Hf₂Sr₃S₇ (space group #62), no spin | r2SCAN+rVV10 | volume 24.7 Å³ per atom
InBi₂K₃S₆ (space group #164) | r2SCAN+rVV10 | shear modulus 26 GPa | Young's modulus 65 GPa